Simulation summary

When the protolytic elimination of CH$_{3}$OH from Nb(CH$_{3}$O)$_{5}$ + N$_{2}$H$_{4}$ to form Nb(NH$_{2}$NH)(CH$_{3}$O)$_{4}$ in the gas phase is calculated with ωB97X-D3(BJ), the newly formed Nb–N bond distance in product 1 is 2.00 Å, the Nb–N Mayer bond order in the first product (new bond) is 1.21, the partial atomic charge (Hirshfeld) on Nb in product 1 is 0.93 e, the d(H–O) of the new bond in the second product is 0.96 Å and the Mayer bond order (MBO) of the newly formed H–O bond in the second product is 0.98.